Computed values

crystal & symmetry & case & method & remark & result \\
\hline
dissociative electron ionisation of an isolated GeCl2I molecule giving neutral GeCl2, I⁺ and 2 outgoing electrons & - & - & ωB97M-V//ωB97X-D3(BJ) & not checked against measurements & thermochemical threshold E_th(0 K) 10.97 eV \\
Si3Ge:Te (P-4m2, 12.5% of Ge sites, [Te] = 1.5×10²¹ cm⁻³) & - & chemically ordered alloy, periodic neutral impurities, r2SCAN lattice of the undoped host, spin-orbit coupling neglected & LAK on r2SCAN geometries & not checked against measurements & doping-induced valence band edge shift (aligned at the host cores) -0.167 eV; retained spectral weight at the valence band maximum (VBM) 97 %; percentage contribution of tellurium to the valence band maximum (VBM) 5.0 %; CBM energy of the doped crystal relative to the pristine CBM, after alignment at the host cores -0.575 eV; fraction of spectral weight preserved at the conduction band edge 76 %; CBM weight on Te 12 % \\
NH3/IrO2(110) adsorption system with a bare substrate & - & molecular adsorption, coverage 0.83 nm⁻² & rev-vdW-DF2 & the thin slab distorts & closest bonding distance of adsorbate N to surface Ir 2.08 Å \\
nickel disilicide & Fm-3m & B_Si & PBEsol + defect scattering theory & not checked against measurements; the real crystal may never be dilute in its defects & specific residual resistivity (dilute limit) 0.928 μΩ cm per at.% \\